According to DFT-r2SCAN, Zr6AlC4 (space group Cmcm, orthorhombic) has a formation energy of -0.9 eV/atom.
According to optB86b-vdW, SbTe (space group P-3m1) has a formation energy of -0.1 eV/atom.
According to DFT-r2SCAN, Pr2Rh2Cu (space group Cmce) has a formation energy of -0.6 eV/atom.
According to DFT-r2SCAN, alpha-BiTaO4 has a formation energy of -2.4 eV/atom.